First-principles data

Compound  Space group  Method  Mean distance d_avg of the 4 nearest atoms from the Se site [Å]
monoclinic Cd1 Hg1 Mg1 Se3  Cm  DFT-r2SCAN  2.636
monoclinic ordered Cd0.5Hg0.25Zn0.25Se  Cm  DFT-HSE06  2.618